Computed values

crystal	space group	case	functional	remark	result
h-boron nitride	P63/mmc	Mg–N complex (MgB–NB), at the measured lattice, charge +2, spin 1/2, about C1 symmetry, nucleus: N with 3 N at 1.27 to 1.36 Å, part of the defect, 4.04 Å from the atom with the most spin	r2SCAN on HSE06 geometries	in a test radical the isotropic part was over 25% off the all-electron value	¹⁴N isotropic hyperfine coupling constant -0.52 MHz; ¹⁴N dipolar HFCC A_dip (A∥ = A_iso + 2A_dip) -0.43 MHz
aluminum nitride	-	Ge–Sc complex (GeAl–ScAl), charge 0, spin 1/2, about C1 symmetry, nucleus: N with 3 Al at 1.88 to 1.92 Å and 1 Ge at 1.93 Å, 1.93 Å from the atom with the most spin	PBEsol on HSE06 geometries	this charge is never the stable one	¹⁴N isotropic hyperfine coupling constant 53.7 MHz; ¹⁴N dipolar HFCC A_dip (A∥ = A_iso + 2A_dip) 4.29 MHz; ¹⁴N quadrupole coupling constant e²qQ/h 1.65 MHz; N↑ − N↓ in the atom's Voronoi cell 0.103 electrons
gallium nitride	-	Ca–Mn complex (CaGa–MnGa), charge +1, spin 1, about Cs symmetry, nucleus: N with 1 Mn at 1.82 Å and 3 Ga at 2.02 to 2.03 Å, 1.82 Å from the atom with the most spin, mean of 2 alike	HSE06	-	¹⁴N isotropic hyperfine coupling constant -3.24 MHz; ¹⁴N dipolar HFCC A_dip (A∥ = A_iso + 2A_dip) -2.40 MHz; ¹⁴N quadrupole coupling constant e²qQ/h 1.25 MHz; asymmetry parameter of the electric-field-gradient (EFG) tensor 0.05; N↑ − N↓ in the atom's Voronoi cell -0.059 electrons; s-orbital spin population in the atom's PAW sphere -0.004 electrons
beta-silicon nitride	-	Ag substitutional on Si (AgSi), charge -2, spin 1/2, about Cs symmetry, nucleus: N with 3 Si at 1.72 to 1.75 Å, 4.58 Å from the atom with the most spin	r2SCAN on HSE06 geometries	in a test radical the isotropic part was over 25% off the all-electron value	¹⁴N isotropic hyperfine coupling constant 6.67 MHz; ¹⁴N dipolar HFCC A_dip (A∥ = A_iso + 2A_dip) 1.84 MHz